{"formula": "clean α-Al2O3(0001)", "case": "Si atom (bonded to 2 H and 2 N, and to O of the surface) of intact adsorbed SiH2(NEt2)2, surface coverage 0.73 nm⁻²", "xc": "r²SCAN on r²SCAN+rVV10 geometries", "remark": "partly dissociated, with a bond stretched by over 18%", "Bader atomic charge q(Si) in the electronic ground state [e]": 2.85, "Bader charge on Si in the core-hole state, including the charge of the hole [e]": 2.27, "gain in QTAIM electron population of the adsorbate due to the core hole (exaggerates the charge transfer)": 0.27}